Calculated properties

Calculations on a mercury-for-indium substitution (HgIn) in indium monobismuthide [P-6m2] (on 1 of 18 sublattice sites) with r²SCAN (remark: doubtful) yield a ΔE_sub of -0.4 eV.